{"formula": "V5CuCo4", "sg": "P4/mmm", "xc": "PET-OMat-S (machine-learned potential)", "second-order elastic constant C44 [GPa]": 110.2, "isotropic Poisson ratio (VRH)": 0.342, "aggregate compressional wave velocity V_P [km s⁻¹]": 6.051, "v_t (polycrystal) [km s⁻¹]": 2.964, "Debye temperature from elastic wave velocities [K]": 434.3}
{"formula": "rhombohedral BiAlO3", "sg": "R3c", "xc": "DFT (PBEsol)", "second-order elastic constant C44 [GPa]": 71.80, "isotropic Poisson ratio (VRH)": 0.257, "aggregate compressional wave velocity V_P [km s⁻¹]": 5.407, "v_t (polycrystal) [km s⁻¹]": 3.092, "Debye temperature from elastic wave velocities [K]": 459.9}